1. charge-compensated Sc-doped Hf$_{0.5}$Zr$_{0.5}$O$_{2}$, space group Pbcn (No. 60), 6.25% cation-site doping, 1.56% of O sites vacant, clamped to the polar phase's (001) plane at -3% biaxial strain, in its own lowest orientation, one quasi-random Hf15Zr15Sc2O63 cell: r²SCAN (remark: not checked against measurements) shortest edge length of the pseudo-cubic unit cell 4.899 angstrom, middle pseudocubic lattice parameter 5.099 angstrom, longest pseudocubic lattice constant 5.811 angstrom